With DFT-HSE06, we obtain for H4I3NSn (R3) a theoretical minimum direct band gap of 2.327 eV and a reciprocal of the direction-averaged inverse hole effective mass of 0.362 m_e. With TASK, we obtain for Au6NbPS8 (P-4m2) a theoretical minimum direct band gap of 0.953 eV. Calculations on Pb2S2Se3Zn3 (Imm2) with DFT-PBEsol (remark: doubtful: the gap is so narrow that the bands may be crossed or inverted) yield a theoretical minimum direct band gap of 0.972 eV. With GW (G0W0@PBE), we obtain for Ba2O6SnTi (Fm-3m) (-4.5% [110] uniaxial strain) a theoretical minimum direct band gap of 4.790 eV. With HSEsol, we obtain for LiYbS2 (R-3m) (remark: 4f levels left out) a theoretical minimum direct band gap of 4.043 eV and a reciprocal of the direction-averaged inverse hole effective mass of 0.760 m_e. With GW (G0W0@r²SCAN), we obtain for HfZr2GeO8 (I4/mmm) a theoretical minimum direct band gap of 0.963 eV and a median energy of optical excitations of 9.145 eV. With WC, we obtain for B6CNa (Amm2) (+3% equibiaxial strain in (001)) a theoretical minimum direct band gap of 1.405 eV. With GW (G0W0@PBEsol), we obtain for ordered In0.625Ga0.375Se (Pm) a theoretical minimum direct band gap of 1.556 eV.